Pd5MgSc4 (space group P4/mmm), one magnesium and one scandium atom with their lattice sites swapped, charge: 0 / DFT (r2SCAN) / energy to exchange two nearby atoms: 0.05 eV
pyrochlore V2Lu2O7, one lutetium and one vanadium atom with their lattice sites swapped, charge: 0 / r2SCAN+U / energy to exchange two nearby atoms: 1.91 eV